At the PET-OMAD-S (machine-learned potential) level, CaCoGe [C2/m] (at 6 GPa) shows an elastic Debye temperature θ$_{D}$ of 331.0 K.

According to CHGNet 0.3.0 (machine-learned potential), PuTl$_{3}$ [No. 221] (+3% (111) biaxial strain) has a mean atomic volume of 29 Å3/atom.

At the DFT-PBEsol level, CeCo2Al3 [P6/mmm] shows an elastic tensor component C$_{12}$ of 87.40 GPa, an elastic tensor component C$_{13}$ of 96.15 GPa, an elastic tensor component C$_{33}$ of 222.0 GPa, an elastic tensor component C$_{44}$ of 82.40 GPa, a Poisson's ratio (Voigt–Reuss–Hill average) of 0.293 and a polycrystalline longitudinal sound velocity of 5.868 km s⁻¹.

At the MACE-MPA-0+D3(BJ) (machine-learned potential) level, Na$_{2}$TlNbO$_{4}$ [No. 121] (+1% (110) biaxial strain) shows a strain energy of 0.331 meV atom⁻¹ and a direction-averaged in-plane stress σ$_{ip}$ (positive for tension) of 0.311 GPa.

According to SevenNet-0+D3(BJ) (machine-learned potential), Si$_{2}$H$_{2}$Cl$_{4}$ [No. 14] (at 3 GPa) has a mean atomic volume of 18 Å3/atom.

According to vdW-DF2, BaHfS$_{3}$ [No. 148] has an electron effective mass of 0.84 mₑ.

At the DFT-PBEsol level, Ir$_{3}$Co$_{13}$ [No. 35] shows a total magnetic moment per atom of 1.2 μB per atom.

According to HLE16, Sc$_{2}$TaNbN$_{4}$O$_{2}$ [No. 6] has a directionally averaged hole effective mass (harmonic mean) of 1.262 mₑ.